Task: estimate the PBEsol result for MgW<sub>6</sub>O<sub>12</sub> [R3, No. 146].
Answer: elastic shear modulus 66 GPa and Young's modulus of elasticity 168 GPa

Task: estimate the r²SCAN result for sperrylite (PtAs<sub>2</sub>).
Answer: elastic shear modulus 99 GPa and Young's modulus of elasticity 245 GPa

Q: What does r²SCAN give for LiCoPd<sub>2</sub>Be<sub>14</sub> [P3m1, No. 156]?
A: The elastic shear modulus is 121 GPa and the Young's modulus of elasticity is 283 GPa.

Task: estimate the r²SCAN result for NaCu2AsS4 [Pmn21].
Answer: elastic shear modulus 20 GPa and Young's modulus of elasticity 54 GPa

Task: estimate the r²SCAN result for Ac4IrCSeI [Pm].
Answer: elastic shear modulus 21 GPa and Young's modulus of elasticity 55 GPa

Task: estimate the r²SCAN+rVV10 result for Sb2Se3 [P21/m].
Answer: elastic shear modulus 15.8 GPa and Young's modulus of elasticity 39.5 GPa

Task: estimate the r²SCAN result for LiZnP [F-43m].
Answer: elastic shear modulus 57 GPa and Young's modulus of elasticity 135 GPa

Task: estimate the r²SCAN result for ZrTc<sub>2</sub> [P6<sub>3</sub>/mmc, No. 194].
Answer: elastic shear modulus 34 GPa and Young's modulus of elasticity 98 GPa